Computed values

HSE06 on r2SCAN geometries run on amorphous In-Ga-Zn-O (In:Ga:Zn = 2:1:2), O atom (bonded to 1 In, 1 Ga and 2 Zn; 2.76 Å from the defect) at interstitial H (charge -1; as H on metal; nearest metals Zn at 1.6 Å, Zn at 1.7 Å, Ga at 2.8 Å, Zn at 3.3 Å and Ga at 3.3 Å) (remark: such values missed their lab check; a learned potential made the glass; usually not the lowest form at this charge) finished: ¹⁷O quadrupole coupling C_Q (eQV_zz/h) = 3.27 MHz
LAK on r2SCAN geometries run on a-GaZnO (Ga:Zn = 5:1), O atom (bonded to 3 Ga; 3.59 Å from the defect) at interstitial H (charge -1; as a hydroxyl; nearest metals Zn at 2.4 Å, Ga at 2.4 Å, Ga at 2.9 Å, Ga at 3.1 Å and Ga at 3.6 Å) (remark: such values missed their lab check; a learned potential made the glass; metals trap two of the electrons, and in HSE06 such forms are almost never as stable as charge +1; includes a lasting rearrangement of the glass) finished: ¹⁷O quadrupole coupling C_Q (eQV_zz/h) = 5.77 MHz
r2SCAN with semicore states run on amorphous In2O3, O atom (bonded to 3 In at 2.03 to 2.13 Å) (the 2nd highest in coupling of 3 such), defect-free, quenched sample 4 (remark: such values missed their lab check; a learned potential made the glass) finished: ¹⁷O quadrupole coupling C_Q (eQV_zz/h) = 4.98 MHz
HSE06 on r2SCAN geometries run on a-InZnO (In:Zn = 1:2), O atom (bonded to 1 In and 2 Zn; 3.74 Å from the defect) at interstitial H (charge -1; as a hydroxyl; nearest metals Zn at 2.5 Å, Zn at 2.5 Å, In at 2.5 Å, Zn at 2.6 Å and Zn at 2.8 Å) (remark: such values missed their lab check; a learned potential made the glass; metals trap two of the electrons, and in HSE06 such forms are almost never as stable as charge +1) finished: ¹⁷O quadrupole coupling C_Q (eQV_zz/h) = 3.70 MHz
HSE06 on r2SCAN geometries run on a-InZnO (In:Zn = 1:3), O atom (neighbours Zn at 1.94 Å (which has 4 O), Zn at 2.05 Å (5 O), In at 2.09 Å (5 O), In at 2.24 Å (5 O); 2.53 Å from the defect) at interstitial H (charge -1; as H on metal; nearest metals Zn at 1.6 Å, Zn at 1.8 Å, In at 2.2 Å, Zn at 2.6 Å and Zn at 3.4 Å) (remark: such values missed their lab check; a learned potential made the glass; usually not the lowest form at this charge; includes a lasting rearrangement of the glass) finished: ¹⁷O quadrupole coupling C_Q (eQV_zz/h) = -2.45 MHz, quadrupole asymmetry parameter η = 0.28
r2SCAN meta-GGA run on amorphous InGaZnO4, O atom (bonded to 2 In, 1 Ga and 1 Zn; 2.84 Å from the defect) at an O vacancy holding one H (charge -1; as H on metal; the missing O was bonded to 3 In and 1 Zn; nearest metals In at 2.1 Å, Zn at 2.3 Å, In at 2.5 Å, In at 2.8 Å and Ga at 3.0 Å) (remark: such values missed their lab check; a learned potential made the glass; it may ionize in a larger cell; metals trap two of the electrons, and in HSE06 such forms are almost never as stable as charge +1; includes a lasting rearrangement of the glass) finished: ¹⁷O quadrupole coupling C_Q (eQV_zz/h) = 2.19 MHz, quadrupole asymmetry parameter η = 0.20
r2SCAN meta-GGA run on a-InGaO (In:Ga = 1:1), O atom (bonded to 3 In; 3.35 Å from the defect) at interstitial H (charge +1; as a hydroxyl; nearest metals In at 2.7 Å, In at 2.7 Å, In at 2.9 Å, Ga at 2.9 Å and In at 3.0 Å) (remark: such values missed their lab check; a learned potential made the glass) finished: ¹⁷O quadrupole coupling C_Q (eQV_zz/h) = 4.74 MHz, quadrupole asymmetry parameter η = 0.65
HSE06 on r2SCAN geometries run on amorphous In-Ga-Zn oxide (In:Ga:Zn = 10:1:1), O atom (bonded to 4 In; 2.89 Å from the defect) at an O vacancy holding one H (charge -1; as H on metal; the missing O was bonded to 4 In; nearest metals In at 2.2 Å, In at 2.2 Å, In at 2.2 Å, In at 2.3 Å and In at 3.6 Å) (remark: such values missed their lab check; a learned potential made the glass; it may ionize in a larger cell; metals trap two of the electrons, and in HSE06 such forms are almost never as stable as charge +1) finished: ¹⁷O quadrupole coupling C_Q (eQV_zz/h) = -1.83 MHz
LAK on r2SCAN geometries run on a-InGaO (In:Ga = 1:2), O atom (bonded to 2 In and 2 Ga at 1.96 to 2.18 Å), defect-free, quenched sample 1 (remark: such values missed their lab check; a learned potential made the glass) finished: ¹⁷O quadrupole coupling C_Q (eQV_zz/h) = -3.27 MHz
r2SCAN meta-GGA run on amorphous Ga-Zn oxide (Ga:Zn = 1:2), O atom (bonded to 2 Ga and 1 Zn; 2.66 Å from the defect) at interstitial H (charge -1; as H on metal; nearest metals Ga at 1.6 Å, Zn at 1.8 Å, Zn at 2.8 Å, Ga at 2.9 Å and Ga at 2.9 Å) (remark: such values missed their lab check; a learned potential made the glass; usually not the lowest form at this charge) finished: ¹⁷O quadrupole coupling C_Q (eQV_zz/h) = 5.57 MHz, quadrupole asymmetry parameter η = 0.19
r2SCAN meta-GGA run on amorphous In-Ga-Zn oxide (In:Ga:Zn = 3:1:2), O atom (bonded to 1 In, 1 Ga and 1 Zn; 3.42 Å from the defect) at an O vacancy holding two H (charge +2; as one H on metal and a hydroxyl; the missing O was bonded to 2 In and 1 Ga; nearest metals In at 2.1 Å, In at 2.4 Å, Ga at 2.4 Å, Ga at 3.2 Å and Zn at 3.5 Å) (remark: such values missed their lab check; a learned potential made the glass; the sign means little, as η is near 1) finished: ¹⁷O quadrupole coupling C_Q (eQV_zz/h) = 3.44 MHz, quadrupole asymmetry parameter η = 0.96
r2SCAN meta-GGA run on amorphous In-Ga-Zn-O (In:Ga:Zn = 2:2:1), O atom (bonded to 1 In and 2 Ga; 3.42 Å from the defect) at interstitial H (charge -1; as H on metal; nearest metals In at 1.9 Å, In at 2.0 Å, In at 2.2 Å, Zn at 2.9 Å and Ga at 3.2 Å) (remark: such values missed their lab check; a learned potential made the glass; usually not the lowest form at this charge) finished: ¹⁷O quadrupole coupling C_Q (eQV_zz/h) = 5.72 MHz, quadrupole asymmetry parameter η = 0.12
r2SCAN meta-GGA run on a-GaZnO (Ga:Zn = 2:1), O atom (bonded to 2 Ga and 1 Zn; to 2 Ga and 2 Zn without the defect; 2.88 Å from the defect) at an O vacancy holding one H (charge +1; as H on metal; the missing O was bonded to 2 Ga and 1 Zn; nearest metals Ga at 1.8 Å, Zn at 2.2 Å, Ga at 2.8 Å, Ga at 3.1 Å and Ga at 3.3 Å) (remark: such values missed their lab check; a learned potential made the glass) finished: ¹⁷O quadrupole coupling C_Q (eQV_zz/h) = 4.18 MHz, quadrupole asymmetry parameter η = 0.75
LAK on r2SCAN geometries run on amorphous In-Ga-Zn-O (In:Ga:Zn = 3:1:1), O atom (bonded to 1 In and 3 Zn at 1.98 to 2.17 Å), defect-free, quenched sample 4 (remark: such values missed their lab check; a learned potential made the glass) finished: ¹⁷O quadrupole coupling C_Q (eQV_zz/h) = 2.14 MHz
r2SCAN meta-GGA run on amorphous In-Ga-Zn-O (In:Ga:Zn = 1:4:1), O atom (bonded to 1 In and 2 Ga; 3.39 Å from the defect) at interstitial H (charge +1; as a hydroxyl; nearest metals Ga at 2.4 Å, Ga at 2.5 Å, Ga at 2.6 Å, Ga at 2.6 Å and In at 2.7 Å) (remark: such values missed their lab check; a learned potential made the glass; the sign means little, as η is near 1) finished: ¹⁷O quadrupole coupling C_Q (eQV_zz/h) = 4.32 MHz, quadrupole asymmetry parameter η = 0.98
LAK on r2SCAN geometries run on amorphous In-Ga-Zn oxide (In:Ga:Zn = 1:1:4), O atom (bonded to 1 Ga and 2 Zn; 3.49 Å from the defect) at an O vacancy holding one H (charge +1; as H on metal; the missing O was bonded to 4 Zn; nearest metals Zn at 2.1 Å, Zn at 2.3 Å, Zn at 2.4 Å, Zn at 2.6 Å and Zn at 3.3 Å) (remark: such values missed their lab check; a learned potential made the glass; includes a lasting rearrangement of the glass) finished: ¹⁷O quadrupole coupling C_Q (eQV_zz/h) = 4.25 MHz
LAK on r2SCAN geometries run on a-InGaO (In:Ga = 3:1), O atom (bonded to 4 In at 2.14 to 2.47 Å), defect-free, quenched sample 2 (remark: such values missed their lab check; a learned potential made the glass) finished: ¹⁷O quadrupole coupling C_Q (eQV_zz/h) = -1.73 MHz
LAK on r2SCAN geometries run on amorphous In-Ga-Zn-O (In:Ga:Zn = 1:1:2), O atom (bonded to 1 In, 1 Ga and 2 Zn at 1.87 to 2.18 Å), defect-free, quenched sample 1 (remark: such values missed their lab check; a learned potential made the glass) finished: ¹⁷O quadrupole coupling C_Q (eQV_zz/h) = -2.73 MHz
HSE06 on r2SCAN geometries run on amorphous In-Ga-Zn-O (In:Ga:Zn = 1:3:6), O atom (bonded to 1 In, 1 Ga and 2 Zn; 3.00 Å from the defect) at interstitial H (charge -1; as H on metal; nearest metals Zn at 1.7 Å, Zn at 1.7 Å, Zn at 2.9 Å, Ga at 3.0 Å and Zn at 3.3 Å) (remark: such values missed their lab check; a learned potential made the glass; usually not the lowest form at this charge; includes a lasting rearrangement of the glass; the sign means little, as η is near 1) finished: ¹⁷O quadrupole coupling C_Q (eQV_zz/h) = -1.46 MHz
LAK on r2SCAN geometries run on amorphous In-Ga-Zn-O (In:Ga:Zn = 4:2:3), O atom (bonded to 2 In and 2 Zn at 1.92 to 2.13 Å), defect-free, quenched sample 2 (remark: such values missed their lab check; a learned potential made the glass) finished: ¹⁷O quadrupole coupling C_Q (eQV_zz/h) = -0.78 MHz
r2SCAN with semicore states run on amorphous In-Ga-Zn-O (In:Ga:Zn = 1:3:2), O atom (bonded to 3 Ga at 1.84 to 1.90 Å), defect-free, quenched sample 5 (remark: such values missed their lab check; a learned potential made the glass) finished: ¹⁷O quadrupole coupling C_Q (eQV_zz/h) = 5.56 MHz
LAK on r2SCAN geometries run on amorphous In-Ga-Zn oxide (In:Ga:Zn = 2:3:1), O atom (bonded to 3 Ga; 3.74 Å from the defect) at an O vacancy holding two H (charge 0; as two H on metals; the missing O was bonded to 2 In, 1 Ga and 1 Zn; nearest metals In at 1.8 Å, Ga at 2.1 Å, Zn at 2.4 Å, In at 2.4 Å and In at 3.4 Å) (remark: such values missed their lab check; a learned potential made the glass) finished: ¹⁷O quadrupole coupling C_Q (eQV_zz/h) = 5.00 MHz
LAK on r2SCAN geometries run on amorphous In-Ga oxide (In:Ga = 2:1), O atom (bonded to 2 In and 1 Ga; 3.72 Å from the defect) at an O vacancy holding two H (charge +2; as one H on metal and a hydroxyl; the missing O was bonded to 3 In and 1 Ga; nearest metals In at 2.1 Å, Ga at 2.1 Å, In at 2.4 Å, In at 2.6 Å and In at 3.3 Å) (remark: such values missed their lab check; a learned potential made the glass) finished: ¹⁷O quadrupole coupling C_Q (eQV_zz/h) = 4.83 MHz
r2SCAN meta-GGA run on a-InZnO (In:Zn = 1:1), O atom (bonded to 2 In and 2 Zn; 3.57 Å from the defect) at interstitial H (charge -1; as a hydroxyl; nearest metals Zn at 2.5 Å, Zn at 2.5 Å, Zn at 2.6 Å, In at 2.6 Å and In at 2.6 Å) (remark: such values missed their lab check; a learned potential made the glass; metals trap two of the electrons, and in HSE06 such forms are almost never as stable as charge +1) finished: ¹⁷O quadrupole coupling C_Q (eQV_zz/h) = 3.18 MHz, quadrupole asymmetry parameter η = 0.21